DFT results

We ran HSE06 ΔSCF on r2SCAN+rVV10 geometries on a Hf atom (in H2HfI2N; bonded to N and 2 I, and to 2 O of the surface) of the adsorbed product of the step O-HfI3* + NH3 → O-HfI2(NH2)* + HI (earlier: HfI4 binds at O-H and loses I as HI) on α-cristobalite SiO₂(101) surface with 4.9 single silanol groups per nm² (coverage 0.61 per nm²) (remark: not checked against measurements; the product may have lower forms; less sure for a transition metal in a compound) and found that its core-level Hf 4f7/2 binding-energy shift (relative to Hf bonded to 4 I in gaseous HfI4) is -0.59 eV.
We ran PBEsol ΔSCF on r2SCAN+rVV10 geometries on a surface Hf atom (bonded to 6 O and H, and to C of the adsorbate; 1.8 Å below the adsorbate-free surface's top heavy atom) beside intact adsorbed AlMe2(OiPr) on hydroxylated m-HfO₂(-111) slab with 2.3 singly coordinated and 2.3 bridge-bonded OH groups per nm² of surface (coverage 0.76 per nm²) (remark: its lab check passed, but had no case like this; less sure for a transition metal in a compound) and found that its core-level Hf 4f7/2 binding-energy shift (relative to the substrate's own line) is 0.08 eV.